Task: estimate the PBEsol on HSE06 geometries result for the gallium-zinc pair (Ga$_{Al}$–Zn$_{Al}$) in sapphire (aluminum(III) oxide) (charge 0, spin 1/2, about C1 symmetry, nucleus: Ga with 6 O at 1.89 to 2.09 Å, part of the defect, 4.26 Å from the atom with the most spin) (remark: HSE06, which gave the structure, may spread the hole too far; the isotropic part lacks core polarization).
Answer: Fermi contact term for ⁶⁹Ga -15.1 MHz and dipolar hyperfine coupling T(⁶⁹Ga) (A∥ = A$_{iso}$ + 2T) 0.28 MHz

Task: estimate the PBEsol result for a lone W adatom on the Sb-alloyed Ru(0001) surface, with Sb in 25% of top-layer sites (remark: the same calculation in r2SCAN+rVV10 missed its lab check on metal adatoms; the added element's arrangement is assumed; one such structure, met by chance).
Answer: E$_{ad}$ from the free atom, after surface incorporation or rearrangement -9.849 eV

Q: What does rev-vdW-DF2 give for H$_2$O$_2$ on N(CH$_3$)$_2$-precovered Mo(110) (4.5 N(CH$_3$)$_2$/nm²) (1.12 nm² cell)?
A: The net QTAIM charge on the adsorbate is -0.09 e, the ΔWF on adsorption is 0.09 eV and the upper end of the adsorbate's harmonic vibrational spectrum is 3595 cm^-1.

Task: estimate the PBEsol result for the band of the Si-O stretch of OH bonded to Si (mixed with the motion of the slab's own bonds; bend of OH bonded to Si; the higher in wavenumber of 2 such; 2 modes per cell) at the reacting site before the step O-MoCl4* + BEt3 → O-MoEtCl3* + BEt2Cl (earlier: MoCl5 binds at O-H and loses Cl as HCl) on α-cristobalite SiO$_2$(101) surface with 4.9 single silanol groups per nm² (1.6 nm² cell) (remark: such values missed their lab check in r2SCAN+rVV10).
Answer: intensity-weighted band centre (harmonic) 957 cm^-1

Task: estimate the r2SCAN result for Ni replacing Si at the (131) twin boundary in C54-phase TiSi$_2$ (one solute atom per 0.73 nm², with a the shortest axis and c the longest) (remark: not checked against measurements).
Answer: Rice-Wang change in work of separation per solute atom, solute left in its as-cleaved position (negative if embrittling) 0.57 eV, areal change in separation energy caused by the solute, with no solute rearrangement to other sites on the fracture surface 0.12 J/m^2 and segregation energy at the free surface without solute redistribution after cleavage, zero at a substitutional site in bulk TiSi$_2$ (negative = segregates) -0.67 eV

Task: estimate the HSE06-D3(BJ)//r²SCAN+rVV10 result for the ligand transfer F* + AlCl(CH3)2 → Cl* + AlF(CH3)2, which hands Cl to a top Zr atom (originally bonded to 5 F and 3 O; already with 1 Cl in place of as many F) on fluorinated m-ZrO$_2$($\bar{1}$11) with 18.0 F/nm² (1.33 nm² cell) (remark: not checked against measurements; the starting surface has a lower form; the surface is metastable, as it has a lower form).
Answer: reactant adsorption energy before reaction (negative means binding) -1.64 eV and E(adsorbed products) − E(separated reactants) -0.99 eV

Task: estimate the r²SCAN+rVV10 result for an O atom (in a molecule with no bond to the surface; bonded to H and S; donating an H bond to O) of intact adsorbed MeSO3H on am-HfO$_2$ with a surface OH concentration of 6.7 per nm² (coverage 0.84 per nm²) (remark: one small patch, and a learned potential made the glass; at best metastable, as a reacted form is lower).
Answer: O-H bond distance 1.04 angstrom, O-S bond distance 1.56 angstrom, d(H···O) of the donated H-bond 1.51 angstrom and vertical distance above the highest heavy atom of the adsorbate-free surface -1.6 angstrom

Q: What does r²SCAN ΔSCF on r²SCAN+rVV10 geometries give for a surface Si atom (bonded to 3 Si, and to C of the adsorbate; 2.0 Å below the adsorbate-free surface's top heavy atom) beside reacted AlMe2(OiPr) (split into C4H10AlClO (with Cl from the slab, with no bond to the surface) and CH3 (on Si)) on Cl-terminated Si(111) (one Cl per top-layer Si atom) (coverage 0.87 per nm²) (remark: its lab check passed, but had no case like this; other products may be lower)?
A: The BE(Si 2p3/2) relative to E$_{vac}$ of the surface prior to adsorption (single-line experimental calibration) is 105.11 eV, the Si 2p3/2 relative binding energy (substrate line set to zero) is 0.04 eV, the initial-state Si 2p3/2 chemical shift referenced to the substrate signal is -0.21 eV and the core-hole screening contribution to the Si 2p3/2 BE shift relative to the substrate signal is 0.25 eV.